Calculated properties

Q: What does band alignment (HSE06, as a correction to r2SCAN) give for the (010) surface of fergusonite LaNbO4 (C2/c) (against: InP)?
A: The barrier for electrons from InP by HSE06 is 1.68 eV, the barrier for holes from InP by HSE06 is 2.30 eV and the limiting barrier from InP by HSE06 at the most stable face is 1.68 eV.

Task: estimate the band alignment (HSE06, as a correction to r2SCAN) result for the (110) surface plane of yttrium hafnate (Ama2) (against: InP).
Answer: barrier for electrons from InP by HSE06 2.37 eV, barrier for holes from InP by HSE06 1.82 eV and limiting barrier from InP by HSE06 at the most stable face 1.82 eV

Task: estimate the band alignment (HSE06, as a correction to r2SCAN) result for the (1-10) surface plane of Sr₂PbBi₂Si₃O₁₂ (P-1) (against: InP) (remark: a learned potential puts a cut that couldn't be used 0.16 J/m² lower).
Answer: barrier for electrons from InP by HSE06 2.34 eV, barrier for holes from InP by HSE06 0.19 eV and limiting barrier from InP by HSE06 at the most stable face 0.19 eV

Task: estimate the band alignment (HSE06, as a correction to r2SCAN) result for the (201) surface plane of calcium metatantalate (Pnma) (against: InP).
Answer: barrier for electrons from InP by HSE06 1.84 eV, barrier for holes from InP by HSE06 1.96 eV and limiting barrier from InP by HSE06 at the most stable face 1.84 eV

Q: What does band alignment (HSE06, as a correction to r2SCAN+rVV10) give for the (001) surface of NaPtAsS2 (P21) (against: InP)?
A: The barrier for electrons from InP by HSE06 is 1.83 eV, the barrier for holes from InP by HSE06 is -0.69 eV and the limiting barrier from InP by HSE06 is -0.69 eV.

Task: estimate the band alignment (HSE06, as a correction to r2SCAN) result for the (12-1) surface of HfZrO4 (P21/c) (against: InP).
Answer: barrier for electrons from InP by HSE06 1.51 eV, barrier for holes from InP by HSE06 2.63 eV and limiting barrier from InP by HSE06 at the most stable face 1.51 eV

Task: estimate the band alignment (HSE06, as a correction to r2SCAN) result for the (100) surface plane of Hf₂ZrO₆ (Pca2₁) (against: InP).
Answer: barrier for electrons from InP by HSE06 1.27 eV, barrier for holes from InP by HSE06 3.15 eV and limiting barrier from InP by HSE06 at the most stable face 1.27 eV

Task: estimate the band alignment (HSE06, as a correction to r2SCAN) result for the (110) surface of Lu2Hf2O7 (Ama2) (against: InP).
Answer: barrier for electrons from InP by HSE06 2.05 eV, barrier for holes from InP by HSE06 1.89 eV and limiting barrier from InP by HSE06 at the most stable face 1.89 eV

Task: estimate the band alignment (HSE06, as a correction to r2SCAN) result for the (100) surface plane of monoclinic lanthanum tantalate.
Answer: barrier for electrons from InP by HSE06 2.31 eV, barrier for holes from InP by HSE06 1.39 eV and limiting barrier from InP by HSE06 at the most stable face 1.39 eV